r2SCAN+rVV10 run on NiAuTe2 (space group R-3m) finished: electric field gradient (EFG) Vzz at gold nuclei = -38.6 ×10²¹ V/m², EFG asymmetry parameter η at the Au site = 0.00
DFT-r2SCAN run on YBiV2O8 (space group I-4m2) finished: single-axis rms displacement u_rms (Y, 298 K) = 0.073 Å, single-axis rms displacement u_rms (Bi, 298 K) = 0.081 Å, single-axis rms displacement u_rms (V, 298 K) = 0.070 Å, single-axis rms displacement u_rms (O, 298 K) = 0.102 Å
r2SCAN+rVV10 run on Pb (111) deposited on β-gallia-structured Al2O3 (100) finished: interfacial separation = 3.27 Å
DFT-HSE06 run on alpha-quartz germanium dioxide, fluorine-phosphorus pair (FO–PGe) (remark: F_O–P_Ge(0) has rearranged away from the named sites) finished: total magnetization for charge state q = 0 = 0 μ_B
r2SCAN+rVV10 run on Cs2AuBr5 (space group I4mm) finished: unsigned quadrupole coupling constant (QCC) of Au = 71.0 MHz, highest ν_NQR(Au) = 35.5 MHz
DFT-r2SCAN run on TlLu(CO3)2 (space group C2/c) finished: C rms displacement from equilibrium along a, ⟨u_a²⟩^(1/2), at 298 K = 0.102 Å, rms displacement u_rms of C along [010] at T = 298 K = 0.093 Å, u_rms of C along c at 298 K = 0.115 Å, O rms displacement from equilibrium along a, ⟨u_a²⟩^(1/2), at 298 K = 0.136 Å, rms displacement u_rms of O along [010] at T = 298 K = 0.125 Å, u_rms of O along c at 298 K = 0.156 Å
r2SCAN with spin–orbit coupling run on NiPd2 (space group I4/mmm) finished: orbital moment per Pd atom (M ∥ c) = 0.036 μ_B
DFT-r2SCAN run on Mg5IrAg4 (space group P4/mmm) finished: electric field gradient (EFG) Vzz at iridium nuclei = 8.76 ×10²¹ V/m², EFG asymmetry parameter η at the Ir site = 0.00, unsigned quadrupole coupling constant (QCC) of Ir = 173 MHz, highest ν_NQR(Ir) = 86.4 MHz
DFT-r2SCAN run on Tl2CaOsO6 (space group C2/m), Mössbauer hyperfine parameters of 189Os finished: quadrupole coupling eQV_zz at the Os site = -0.15 mm/s, electric field gradient (EFG) Vzz at osmium nuclei = -0.21 ×10²¹ V/m², EFG asymmetry parameter η at the Os site = 0.97
r2SCAN+U run on CoPdIrO6 (space group P-31c) finished: electric field gradient (EFG) Vzz at iridium nuclei = 7.30 ×10²¹ V/m², EFG asymmetry parameter η at the Ir site = 0.00
HSE06 with spin–orbit coupling run on sodium lanthanum sulfate (space group P-1), conduction electrons (remark: The electrons are so heavy that they may hop rather than move in bands, which the calculation assumes) finished: 300 K Seebeck coefficient when doped to 1e+21 carriers per cubic centimeter = -166 uV/K
DFT-r2SCAN run on NaCeAu2P2 (space group P-3m1), Mössbauer hyperfine parameters of 197Au finished: Au quadrupole splitting = 5.41 mm/s, electric field gradient (EFG) Vzz at gold nuclei = 51.0 ×10²¹ V/m², EFG asymmetry parameter η at the Au site = 0.00